First-principles data

compound, symmetry, functional, compression modulus [GPa]
Ca1 Mn1 O2, No. 166, r2SCAN, 137
Fe5SiO8, P21/c, r²SCAN+U, 176
TlSe-type TlInS2, -, r2SCAN, 28
Al6 Ni5, No. 164, r2SCAN, 159
B4 O7 Zn1, No. 63, r2SCAN, 237
Al2 Fe1 Mn1, No. 123, r2SCAN, 120
Ca2Mg2CuP3, P63/mmc, r²SCAN+rVV10, 69
Mn4 O13 Sr7, No. 14, r²SCAN+U, 91